With HSE06, we obtain for an interstitial nickel atom (Ni_i) in wurtzite gallium mononitride in No. 186 (charge +1, spin 1/2, about Cs symmetry, nucleus: Ga with 4 N at 1.90 to 2.10 Å and 1 Ni at 2.31 Å, 2.31 Å from the atom with the most spin, mean of 2 alike) (remark: the sign means little, as η is near 1) an e²qQ/h for ⁶⁹Ga of 33.6 MHz and an electric field gradient asymmetry parameter of 0.93.